crystal & symmetry & system & method & calculated largest gap near EF [eV] & calculated energy gap between occupied and unoccupied states [eV] \\
\hline
Ti4Pt4GeSi3 & I-42m & neutral Cu interstitial, 24-atom cell & GAM & 0.586 & 0.000 \\